Simulation summary

| Formula | Symmetry | System | Theory | γ_surf [J m-2] |
|---|---|---|---|---|
| SnV6O12 (tin vanadium oxide) | R-3 | (10-11) surface plane | r2SCAN | 0.9 |
| ordered ZnSe0.875S0.125(1 1 0) slab | F-43m | - | r2SCAN | 0.4 |